Simulation summary

RPBE on rescaled r²SCAN geometries run on Mo (Im-3m), Al-Cl pair (Al on Mo's site and Cl on Mo's site), 108-site supercell, 2.85 Å apart, on lattice sites 3.15 Å apart, sharing 4 host neighbours (remark: the same calculation in r2SCAN missed its lab check on indium's pairs in Cu and Ag; may not be converged with the k-mesh) finished: binding energy (positive if they attract) = -0.029 eV
r²SCAN run on Ru (#194), pair of substitutional copper (replacing ruthenium) and interstitial carbon atoms, cell with 96 lattice sites, defect–defect distance 3.31 Å, 3 bridging host atoms, C 6-fold coordinated to Ru (remark: not checked against measurements) finished: binding energy (positive if they attract) = 0.164 eV